First-principles data

## low-density amorphous InGaZnO4 (5.53 g/cm³), In atom (bonded to 5 O and 1 H; to 6 O without the defect; 1.95 Å from the defect) at an O vacancy holding one H (charge -1; as H on metal; the missing O was bonded to 2 In and 1 Zn; nearest metals In at 2.0 Å, In at 2.1 Å, Zn at 2.7 Å, Zn at 3.5 Å and In at 3.6 Å)
HSE06 on r2SCAN geometries results
remark: such values missed their lab check, which had only other elements; a learned potential made the glass; it may ionize in a larger cell; metals trap two of the electrons, and in HSE06 such forms are almost never as stable as charge +1
quadrupole coupling constant C_Q of ¹¹⁵In: 261 MHz